{"formula": "half-Heusler HfCoSb", "case": "hydrogen interstitial (H_{i}), at the chemical potential limit most favorable to the defect", "xc": "r2SCAN with HSE06 band edges", "defect formation energy at mid-gap [eV]": 1.33}
{"formula": "NdRh2P2 (001) surface", "sg": "P4/nmm", "case": "outermost layer a half-occupied layer of P, subsurface Nd", "xc": "r²SCAN", "E_vac − EF [eV]": 4.19}
{"formula": "Mg3CdTe4", "sg": "P-4m2", "case": "hydrogen interstitial (H_{i}), at the chemical potential limit most favorable to the defect", "xc": "r2SCAN+rVV10 with HSE06 band edges", "E_form at the VBM (q = +1) [eV]": 0.80, "E_form at the VBM (q = 0) [eV]": 2.77, "E_form at the VBM (q = -1) [eV]": 3.39}
{"formula": "Bi10O12(SeO4)3 (100) surface", "sg": "C2", "case": "outermost layer O, subsurface Bi, from the bulk band edges", "xc": "HSE06", "ionisation energy [eV]": 7.24}
{"formula": "CuPtF6", "sg": "P-1", "case": "neutral Cu vacancy, site 1a at 0 0 0, Cu-rich", "xc": "r²SCAN", "ΔEf [eV]": 4.50}
{"formula": "beta-gallia", "sg": "C2/m", "case": "magnesium substituting for gallium paired with interstitial gallium (Mg_{Ga}–Ga_{i})", "xc": "r²SCAN", "metastable (0/+) charge transition level above the VBM [eV]": 2.97}
{"formula": "Au2(Se2O5)(SeO3)2", "sg": "No. 15", "case": "Sm replacing Au, 4c lattice site at (0.25, 0.25, 0) in reduced coordinates", "xc": "r2SCAN with HSE06 band edges", "remark": "4f levels left out", "(0/+) charge transition level above the VBM [eV]": 0.62, "(0/+) charge transition level below the CBM [eV]": 2.36}
{"formula": "Al1.875Y0.125O3", "sg": "R-3c", "case": "random alloy", "xc": "r²SCAN", "E_f [eV atom⁻¹]": -3.29}
{"formula": "MoTeO6", "sg": "R-3", "case": "tellurium vacancy (V_{Te}), at the chemical potentials of the host's decomposition phases", "xc": "r2SCAN with HSE06 band edges", "remark": "further charges may be stable", "E_form at the VBM (q = -6) [eV]": 15.48}
{"formula": "perovskite YRuO3 (001) surface", "case": "outermost layer 2 O, subsurface O", "xc": "r²SCAN", "mean of the two principal surface stresses (tension positive) [N/m]": 2.0}
{"formula": "m-hafnium dioxide", "case": "niobium substituting for hafnium paired with yttrium substituting for hafnium (Nb_{Hf}–Y_{Hf})", "xc": "r²SCAN", "(-/0) charge transition level above the VBM [eV]": 3.40, "(2-/-) charge transition level above the VBM [eV]": 4.00}
{"formula": "HfMnSb2", "sg": "P-3m1", "case": "(01-11) surface, ending in half a plane of Mn over Sb", "xc": "r²SCAN", "mean of the two principal surface stresses (tension positive) [N/m]": -0.1}
{"formula": "Li2O (dilithium oxide)", "sg": "Pnma", "case": "zinc substituting for lithium (Zn_{Li}), Wyckoff 4c, x = 0.14, y = 0.25, z = 0.58, in the chemical potential limit that most favors the defect", "xc": "r2SCAN with HSE06 band edges", "defect formation energy at mid-gap [eV]": 2.13}
{"formula": "orthorhombic TiNiSi", "sg": "Pnma", "case": "(101) surface, ending in TiSi over Ti", "xc": "r²SCAN", "displacement of surface titanium atoms away from the middle of the slab [Å]": -0.15, "displacement of surface silicon atoms away from the middle of the slab [Å]": 0.04}
{"formula": "Ba5Er2Al2ZrO13 (0001) surface", "sg": "P63/mmc", "case": "outermost layer BaO, subsurface Al, from the bulk band edges", "xc": "HSE06", "remark": "4f levels left out", "ionisation energy [eV]": 5.87}
{"formula": "h-yttrium indate", "case": "oxygen vacancy (V_{O}), 6c lattice site at (0.31, 0, 0.1) in reduced coordinates", "xc": "HSE06", "remark": "further charges may be stable", "no-phonon line energy for hole trapping by the defect in charge state +1 [eV]": 2.86, "relaxation energy for hole capture in charge state +1 [eV]": 1.06, "average phonon energy for hole capture in charge state +1 [meV]": 50, "lower bound on the Huang–Rhys factor S for hole capture in charge state +1": 21.4, "classical energy barrier for hole capture by multiphonon emission at charge +1 [eV]": 0.76, "luminescence band maximum for radiative capture of a hole by the defect with charge +1 [eV]": 1.80}